Task: estimate the r2SCAN+rVV10//rev-vdW-DF2 result for the reaction Me-amd* → CH3NC(CH3)NCH2* + H* on Ru(10-15) precovered with 17.7 Si per nm² (1.35 nm² cell, Me-amd: N,N'-dimethylacetamidinate) (remark: the same calculation in rev-vdW-DF2 missed its lab check on clean surfaces' barriers; an adsorbed state may be short-lived; the surface itself rearranges; the layer rearranges into a lower form than its reference; the layer is metastable; a lower path, on which other bonds change too, may exist).
Answer: ETS − E(separately adsorbed products) 2.09 eV

Q: What does r2SCAN+rVV10//rev-vdW-DF2 give for the reaction CH4* → CH3* + H* on Ru/Si-terminated CsCl-type RuSi(110) precovered with 8.2 CH3 per nm² (periodic surface cell of 0.97 square nanometres) (remark: the same calculation in rev-vdW-DF2 missed its lab check on clean surfaces' barriers; the surface itself rearranges; the layer rearranges into a higher form than its reference, and a lower one may exist; the barrier may be too high, as the path starts above the reactants' lowest state)?
A: The ETS − E(separately adsorbed products) is 0.30 eV.

Q: What does RPBE//rev-vdW-DF2 give for the reaction Ir(MeCp)(chd)* → Ir(chd)* + (MeCp)* on Ir(111) precovered with 5.6 CO per nm² (1.61 nm² cell, chd: 1,3-cyclohexadiene) (remark: DFT didn't follow the whole path)?
A: The ETS − E(separately adsorbed products) is 2.75 eV.

Q: What does RPBE//rev-vdW-DF2 give for the reaction Si2H6* → SiH3SiH2* + H* on Mo(321) precovered with 6.3 I per nm² (1.11 nm² cell) (remark: the layer rearranges into a higher form than its reference, and a lower one may exist; an adsorbate has partly split; the saddle is mainly another motion than the bond's breaking)?
A: The ETS − E(separately adsorbed products) is 0.98 eV.

Task: estimate the optB88-vdW//rev-vdW-DF2 result for the reaction AlH(CH3)2* → Al(CH3)2* + H* on Al-terminated Al3Ti(110) precovered with 3.6 N(CH3)2 per nm² (1.4 nm² cell) (remark: the same calculation in rev-vdW-DF2 missed its lab check on clean surfaces' barriers; the layer rearranges into a higher form than its reference, and a lower one may exist; an adsorbed state may be short-lived; only an estimate, as no saddle converged).
Answer: ETS − E(separately adsorbed products) 0.11 eV

Task: estimate the optB88-vdW//rev-vdW-DF2 result for the reaction CH2* → CH* + H* on Si-terminated TaSi2(10-12) precovered with 15.7 Si per nm² (1.53 nm² cell) (remark: the same calculation in rev-vdW-DF2 missed its lab check on clean surfaces' barriers; the surface itself rearranges; the layer rearranges into a higher form than its reference, and a lower one may exist; an adsorbed state may be short-lived; the layer has a lower arrangement that the search missed; the barrier may be too high, as the path starts above the reactants' lowest state; the layer is metastable; only an estimate, as no saddle converged).
Answer: ETS − E(separately adsorbed products) 1.70 eV

Task: estimate the optB88-vdW//rev-vdW-DF2 result for the reaction SiH2I2* → SiH2I* + I* on Si-terminated IrSi(011) (axes b < a < c) precovered with 5.1 F per nm² (1.57 nm² cell) (remark: the same calculation in rev-vdW-DF2 missed its lab check on clean surfaces' barriers; a bond is so stretched that an adsorbate may be little more than its pieces; an adsorbed state may be short-lived).
Answer: ETS − E(separately adsorbed products) 2.30 eV

Q: What does rev-vdW-DF2 give for the surface reaction SiH₃Cl(ads) → SiH₃(ads) + Cl(ads) on Co/Si-terminated CoSi(100) initially covered with CH₂CHCH₂ at 3.4 per nm² (periodic surface cell of 1.17 square nanometres) (remark: this method missed its lab check on clean surfaces' barriers; the layer rearranges into a higher form than its reference, and a lower one may exist)?
A: The ETS − E(separately adsorbed products) is 0.97 eV, the Ea,app (from the gas-phase reactant) is -0.24 eV and the TS energy shift, covered minus clean surface, gas-referenced is 0.93 eV.

Q: What does optB88-vdW//rev-vdW-DF2 give for the reaction SiCH3* + H* → CH4* + Si* on Si-terminated tetragonal MoSi2(112) precovered with 14.5 O per nm² (periodic surface cell of 1.24 square nanometres) (remark: the same calculation in rev-vdW-DF2 missed its lab check on clean surfaces' barriers; the surface itself rearranges; the layer rearranges into a higher form than its reference, and a lower one may exist; the layer has a lower arrangement that the search missed; may include a further rebuilding of the surface)?
A: The ETS − E(separately adsorbed products) is 1.87 eV.

Task: estimate the r2SCAN+rVV10//rev-vdW-DF2 result for the elementary step SiH₂I₂* → SiHI₂* + H* on the Si termination of tetragonal WSi₂(112) at 12.9 nm⁻² O precoverage (periodic surface cell of 1.24 square nanometres) (remark: the same calculation in rev-vdW-DF2 missed its lab check on clean surfaces' barriers; the surface itself rearranges; may include a further rebuilding of the surface).
Answer: ETS − E(separately adsorbed products) 1.68 eV and Ea,app (from the gas-phase reactant) 0.44 eV

Q: What does RPBE//rev-vdW-DF2 give for the surface reaction Al(CH₃)₃(ads) → Al(CH₃)₂(ads) + CH₃(ads) on Al/Ni-terminated NiAl(110) with preadsorbed Ni at a coverage of 22.4 nm⁻² (periodic surface cell of 0.94 square nanometres) (remark: an adsorbed state may be short-lived; the surface itself rearranges; the program warned about an electronic state; the layer rearranges into a lower form than its reference)?
A: The ETS − E(separately adsorbed products) is 0.71 eV.

Q: What does rev-vdW-DF2 give for the dissociation of SiHI₂* into SiI₂* and H* on the Si-terminated Mo₃Si(110) surface precovered with 11.8 Si atoms/nm² (periodic surface cell of 1.35 square nanometres) (remark: this method missed its lab check on clean surfaces' barriers; the surface itself rearranges; an adsorbed state may be short-lived)?
A: The ETS − E(separately adsorbed products) is 0.99 eV.

Task: estimate the optB88-vdW//rev-vdW-DF2 result for CH₃CH₂I(ads) → CH₃CHI(ads) + H(ads) on Rh(111) at a F precoverage of 9.9 nm⁻² (periodic surface cell of 1.01 square nanometres) (remark: the same calculation in rev-vdW-DF2 missed its lab check on clean surfaces' barriers; an adsorbed state may be short-lived).
Answer: ETS − E(separately adsorbed products) 0.54 eV

Q: What does r2SCAN+rVV10//rev-vdW-DF2 give for the reaction Si2H6* → SiH3SiH2* + H* on Si-terminated MnP-type RhSi(011) (axes b < a < c) precovered with 4.4 CH2CHCH2 per nm² (1.58 nm² cell) (remark: the same calculation in rev-vdW-DF2 missed its lab check on clean surfaces' barriers; the layer rearranges into a higher form than its reference, and a lower one may exist; the barrier may be too high, as the path starts above the reactants' lowest state; the saddle is mainly another motion than the bond's breaking)?
A: The ETS − E(separately adsorbed products) is 2.29 eV.

Task: estimate the rev-vdW-DF2 result for the reaction Si3H8* + Cl* → SiH3SiH2SiH2* + HCl* on Si-terminated PtSi(011) (axes b < a < c) precovered with 6.3 Cl per nm² (periodic surface cell of 1.58 square nanometres) (remark: this method missed its lab check on clean surfaces' barriers).
Answer: ETS − E(separately adsorbed products) 1.32 eV and TS energy shift, covered minus clean surface, gas-referenced 1.71 eV

Task: estimate the optB88-vdW//rev-vdW-DF2 result for the reaction Si3H8* → SiH3SiH2* + SiH3* on Ni-terminated δ-Ni2Si(100) (axes b < a < c) precovered with 5.7 CO per nm² (periodic surface cell of 1.05 square nanometres) (remark: the same calculation in rev-vdW-DF2 missed its lab check on clean surfaces' barriers; the layer rearranges into a higher form than its reference, and a lower one may exist; the barrier may be too high, as the path starts above the reactants' lowest state).
Answer: ETS − E(separately adsorbed products) 2.20 eV